- amorphous SiO2 with 4.1 OH per nm², carrying the product of O-H* + Mo(MeCp)(CO)2(NO) → O-Mo(CO)2(NO)* + MeCpH, reaction Mo(CO)2(NO)* + H2 → Mo(CO)(NO)(H2)* + CO, 1.45 nm² cell: r2SCAN+rVV10 (remark: one patch of a glass that a learned potential made; the saddle may be that of another motion; the slab has a lower form) Bader partial charge on the reacting Mo atom in the transition-state structure 1.68 e, Bader partial charge on the reacting C atom in the transition-state structure 1.22 e
- bare TiN(100) surface, MoO2Cl2 adsorbed on a full inhibitor layer of benzaldehyde (bound by benzaldehyde → benzaldehyde*; 2.2 per nm²), 1.78 nm² cell: transition-state theory on r2SCAN+rVV10 (remark: not checked against measurements; its electronic state is in doubt; with estimated vibrations) Arrhenius E_des for intact molecular desorption at 400 °C 1.98 eV, log10 of the prefactor of molecular desorption in s⁻¹ at 400 °C 19.1, log10 of the rate constant for non-dissociative desorption in s⁻¹ at 250 °C 0.0, log10 of the rate constant for non-dissociative desorption in s⁻¹ at 400 °C 4.3, log10 of the rate constant for non-dissociative desorption in s⁻¹ at 550 °C 7.0